Q: What does hybrid DFT (HSE06) give for Pd_Pb in B1 PbSe (remark: this charge state isn't settled)?
A: The shortest Pd–Se bond length, q = 0 is 2.54 angstrom, the Δr(Pd) from the lattice site, q = 0 is 0.01 angstrom, the shortest Pd–Se bond length, q = -2 is 2.53 angstrom and the Δr(Pd) from the lattice site, q = -2 is 1.62 angstrom.